Computed values

PBEsol on HSE06 geometries gives Au_Hf in m-HfO2 (charge 0, spin 1/2, about C1 symmetry, nucleus: Hf with 7 O at 2.07 to 2.16 Å, 2.07 Å from the atom with the most spin) (remark: this charge is never the stable one) a spin density integrated over the atom's Voronoi cell of -0.013 electrons.